Simulation summary

## Ge2Sb4STe7 (space group #6), two-dimensional (2D) nanosheet, layer count 2
HSE12s+SOC results
calculated E_gap: 0.00 eV